Simulation summary

crystal, space group, case, functional, remark, work function φ [eV]
RuB, I41md, "(110) surface, 9.0 Å film", r2SCAN, -, 4.23
(110) tetragonal Pt₃Pd₂ surface, I4/mmm, 7.8 Å thin film, HSEsol, -, 5.55
ScPdIn₂, -, "(001) slab, thickness t ≈ 11 Å (ordered-cell indices)", HSE06, -, 3.93
(101̄0) hexagonal Y₃Pt₂AuZn₃ surface, P6̄2m, 6.3 Å thin film, r2SCAN+SOC, -, 3.27
(101) tetragonal Ti₃Zn₂Ga surface, P4/mmm, 8.1 Å thin film, PBEsol, -, 3.99
(100) tetragonal ScMnPt₂ surface, I4/mmm, 4.1 Å thin film, PBEsol, -, 4.13
(110) orthorhombic Mn₃Fe₄Co₂Ni surface, Pmmm, 8.0 Å thin film, HSE06, doubtful, 4.95
(100) tetragonal CoPtNi₂ surface, I4/mmm, 3.6 Å thin film, r2SCAN, -, 5.03